Simulation summary

monolayer TaOCl2 in the NbOI2 structure, relaxed from a polar start; DFT-r2SCAN (remark: the same calculation in r2SCAN+rVV10 missed its lab check; it has no polar well); polar displacement of the metals along the metal-oxygen chain axis 0.000 Å